{"formula": "bond scission of adsorbed CHCCCHCHO that gives CHCCCHCO* and H* on iridium (100)", "xc": "rev-vdW-DF2", "remark": "not checked against measurements", "reaction energy (each species adsorbed separately) [eV]": -0.30}
{"formula": "the reaction MoOBr3* → MoBr3* + O* on Si-terminated hexagonal MoSi2(10-11)", "xc": "optB88-vdW//rev-vdW-DF2", "remark": "this method puts whole depositions too far uphill; the surface itself rearranges", "reaction energy (each species adsorbed separately) [eV]": -0.08}
{"formula": "N2O(a) → NO(a) + N(a) on Ru(0001) precovered with 1.3 2,3-dimethylbutadiene/nm²", "case": "1.59 nm² cell, dmbd: 2,3-dimethylbutadiene", "xc": "r²SCAN+rVV10//rev-vdW-DF2", "remark": "not checked against measurements", "reaction energy (each species adsorbed separately) [eV]": -2.33}
{"formula": "reaction Al(CH3CH(CH2)CH3)2I* → Al(CH3CH(CH2)CH3)2* + I* on Al/Cu-terminated η2-CuAl(001) (axes b < c < a)", "xc": "RPBE//rev-vdW-DF2", "remark": "this method puts whole depositions too far uphill", "reaction energy (each species adsorbed separately) [eV]": 0.00}
{"formula": "β-Si3N4(0001) with 6.0 NH2 and 6.0 NH per nm²", "case": "etch step (*N)2(*NH)SiCl + HCl(g) + H2O(g) → (*N)(*NH)SiCl2 + *NH + H2O(g) (HCl breaking the Si-N back bond (to *N), with H2O as the proton's relay), 1.50 nm² cell", "xc": "HSE06-D3(BJ)//r²SCAN+rVV10 with a ωB97M-V cluster correction", "remark": "not checked against measurements", "reaction energy (from the separated reactants to the separated products) [eV]": 2.01, "reaction energy (from the separated reactants to the adsorbed products, before desorption) [eV]": 1.55}
{"formula": "hydroxylated m-HfO2(-111) with 2.3 terminal and 2.3 bridging OH groups per nm²", "case": "reaction O-H* + O-Sn(NMe2)3* → (O)2Sn(NMe2)2* + HNMe2 (later ligand exchange; following O-H* + Sn(NMe2)4 → O-Sn(NMe2)3* + HNMe2; the grafted Sn is bonded to two O of the surface), 1.31 nm² cell", "xc": "RPBE//r²SCAN+rVV10", "remark": "not checked against measurements; other bonds change too", "reaction energy (to the separated products) [eV]": 0.64, "desorption energy of the gaseous product [eV]": 0.24}
{"formula": "the reaction AlH(CH3)Cl* → AlH(CH3)* + Cl* on Al-terminated Ni2Al3(10-11)", "xc": "RPBE//rev-vdW-DF2", "remark": "this method puts whole depositions too far uphill", "reaction energy (each species adsorbed separately) [eV]": -0.18}
{"formula": "the reaction Ta(NH2)I5* → Ta(NH2)I4* + I* on N-terminated ε-TaN(10-11)", "xc": "r²SCAN+rVV10//rev-vdW-DF2", "remark": "this method puts whole depositions too far uphill", "reaction energy (each species adsorbed separately) [eV]": -3.76}
{"formula": "the reaction HCOOH* → HCOO* + H* on Mo(110) precovered with 1.8 CH2CHCHCH2 per nm²", "case": "1.12 nm² cell", "xc": "RPBE//rev-vdW-DF2", "remark": "not checked against measurements; the layer has a lower arrangement that the search missed", "reaction energy (each species adsorbed separately) [eV]": -1.28}
{"formula": "reaction ZrBr* + H* → Zr* + HBr* on Si-terminated ZrSi2(021) (axes c < a < b)", "xc": "RPBE//rev-vdW-DF2", "remark": "this method puts whole depositions too far uphill", "reaction energy (each species adsorbed separately) [eV]": 2.71}
{"formula": "a-SiO2 with 4.1 OH/nm²", "case": "etch step (*O)3Si(OH) + HF(g) + NH3(g) → (*O)2SiF(OH) + *OH + NH3(g) (HF breaking the Si-O back bond, with NH3 as the proton's relay), at a site where one Si atom starts bonded to O at 1.59, O at 1.61, O at 1.64, O at 1.65 Å, 1.45 nm² cell", "xc": "RPBE//r²SCAN+rVV10", "remark": "not checked against measurements; one patch of a glass that a learned potential made; one site of one small amorphous model; the surface is metastable, as it has a lower form", "reaction energy (from the separated reactants to the separated products) [eV]": -1.20, "reaction energy (from the separated reactants to the separated products, at the best site found) [eV]": -1.25, "reaction energy (from the separated reactants to the adsorbed products, before desorption) [eV]": -1.64, "desorption energy of the gaseous product [eV]": 0.43}
{"formula": "*AlH(CH2CHCH2) → *Al(CH2CHCH2) + *H on NiAl(100) (Al-terminated)", "xc": "rev-vdW-DF2", "remark": "this method puts whole depositions too far uphill", "reaction energy (each species adsorbed separately) [eV]": -0.14}